Calculated properties

| Formula | Symmetry | Theory | Bulk modulus B0 [GPa] |
|---|---|---|---|
| PrCo₂Ge₂ | I4/mmm, tetragonal | DFT (r2SCAN) | 111 |
| Cu2Au | Cmcm | DFT (r2SCAN) | 159 |
| YMgSi₃ | Cmcm, orthorhombic | DFT (r2SCAN) | 79 |
| rock-salt TmSb | - | r2SCAN+rVV10 | 70 |
| Zr₁₀In₃Bi₃ | P6̄2m, hexagonal | DFT (r2SCAN) | 104 |
| FeTi₂(PO₄)₃ | R3̄c, rhombohedral | r2SCAN+U | 145 |
| Ti₂TaCu₆ | P6/mmm, hexagonal | DFT (r2SCAN) | 165 |
| Ti₂MnIr | Fm3̄m, cubic | DFT (r2SCAN) | 226 |